Computed values

DFT (LDA) predicts that Pb2CdSTe2 in P-3m1 has a theoretical smallest direct gap of 0.627 eV.

rev-vdW-DF2 gives SrBi2O6 in P63/mcm a theoretical smallest direct gap of 1.510 eV.